Calculations on largely disordered HfPt on amorphous HfSiO4 with 4.5 O/nm² between them with r²SCAN (remark: a learned potential made the glass; this method failed its lab check) yield an effective gate work function φm,eff of 3.960 eV.

Calculations on crystalline MoWN2 on amorphous HfO2 with 7 O/nm² between them with r²SCAN (remark: a learned potential made the glass; this method failed its lab check) yield an effective gate work function φm,eff of 5.464 eV.

Calculations on crystalline CrW/ZrO2 with r²SCAN (remark: a learned potential made the glass; this method failed its lab check) yield an effective gate work function φm,eff of 3.984 eV.

With r²SCAN, we obtain for crystalline Nb3V on amorphous ZrO2 with 7 O/nm² between them (remark: a learned potential made the glass; this method failed its lab check) an effective gate work function φm,eff of 3.892 eV.

Calculations on Sr/Al2O3 with r²SCAN (remark: a learned potential made the glass; this method failed a lab check: effective work function on HfO₂) yield an effective gate work function φm,eff of 3.336 eV.

Calculations on crystalline Zr on amorphous HfO2 with r²SCAN (remark: a learned potential made the glass; this method failed its lab check) yield an effective gate work function φm,eff of 3.606 eV.

Calculations on largely disordered Al3Ni on amorphous ZrO2 with 2 O/nm² between them with r²SCAN (remark: a learned potential made the glass; this method failed its lab check) yield an effective gate work function φm,eff of 3.776 eV.

Calculations on largely disordered Pb/ZrO2, with 4.5 interfacial O atoms per nm² with r²SCAN (remark: a learned potential made the glass; this method failed its lab check) yield an effective gate work function φm,eff of 4.474 eV.

With r²SCAN, we obtain for crystalline OsRu/Al2O3, with 4.5 interfacial O atoms per nm² (remark: a learned potential made the glass; this method failed its lab check) an effective gate work function φm,eff of 5.260 eV.

With r²SCAN, we obtain for crystalline HfTiN2/HfO2, with 4.5 interfacial O atoms per nm² (remark: a learned potential made the glass; this method failed its lab check) an effective gate work function φm,eff of 4.325 eV.

Calculations on NiRu/SiO2 with r²SCAN (remark: a learned potential made the glass) yield an effective gate work function φm,eff of 4.247 eV, a vacuum work function of the separated metal slab of 4.516 eV and a work of adhesion Wad for rigid separation of 0.750 J m-2.

Calculations on largely disordered Zr3Rh/Al2O3, with 4.5 interfacial O atoms per nm² with r²SCAN (remark: a learned potential made the glass; this method failed its lab check) yield an effective gate work function φm,eff of 3.402 eV.

Calculations on crystalline V/Al2O3 with r²SCAN (remark: a learned potential made the glass; this method failed its lab check) yield an effective gate work function φm,eff of 3.811 eV.

Calculations on crystalline Ti3Re/ZrO2 with r²SCAN (remark: a learned potential made the glass; this method failed its lab check) yield an effective gate work function φm,eff of 3.645 eV.

Calculations on crystalline Hf3WN4/HfO2, with 7 interfacial O atoms per nm² with r²SCAN (remark: a learned potential made the glass; this method failed its lab check) yield an effective gate work function φm,eff of 4.536 eV.

With r²SCAN, we obtain for Tl3Ta/SiO2 (remark: a learned potential made the glass) an effective gate work function φm,eff of 3.932 eV, a vacuum work function of the separated metal slab of 3.697 eV and a work of adhesion Wad for rigid separation of 0.171 J m-2.